Computed values

| Formula | Space group | System | Functional | Remark | Result |
|---|---|---|---|---|---|
| Ba₂LuMn₄O₈ | Cmmm | - | PBE+U | - | unit-cell parameter a 4.080 Å; lattice parameter b 27.64 Å; c-axis lattice parameter 3.926 Å |
| RhCo | P3m1 | - | SevenNet-l3i5 (machine-learned potential) | - | polycrystalline shear modulus in the Voigt-Reuss-Hill approximation 73.68 GPa; polycrystalline Young's modulus (Hill) 197.6 GPa; second-order elastic constant C11 298.6 GPa; second-order elastic constant C12 159.6 GPa; second-order elastic constant C13 149.9 GPa; second-order elastic constant C33 353.6 GPa |
| ZrPbSi2O8 | Pmmm | - | revPBE | doubtful: the gap is so narrow that the bands may be crossed or inverted | calculated energy band gap 0.08 eV |
| MnZn₃ | P6̄m2 | - | PBE | not the ground state | density 7.494 g cm⁻³; average nearest-neighbour interatomic distance 2.645 Å; unit-cell parameter a 2.704 Å; c-axis lattice parameter 8.786 Å; minimum nearest-neighbour distance for Zn 2.626 Å |
| germanium(II) sulfide | - | free-standing 2D crystal | PBE | - | CBM depth below vacuum 3.34 eV |
| HfSi₈V₃ | Amm2 | - | PET-OMAD-S (machine-learned potential) | without LO-TO splitting | maximum zone-center phonon frequency (no LO-TO splitting) 492 cm^-1 |
| IrO₄Ru | P4̄2₁m | under biaxial strain of +1.5% in the (110) plane | r²SCAN | - | electronic DOS in a window of about ±0.4 eV centered on the Fermi energy 0.468 states/eV per atom; ΔE vs. the undeformed cell 9.992 meV/atom; mean biaxial stress (tension positive) 10.06 GPa |
| Mg₆SeTe₅ | P3m1 | applied [11̄00]–[0001] shear of +5.4% | PBE | - | average nearest-neighbour interatomic distance 2.750 Å; minimum distance from Mg to its nearest neighbors 2.588 Å; distance from Mg to its farthest first-shell neighbor 2.825 Å |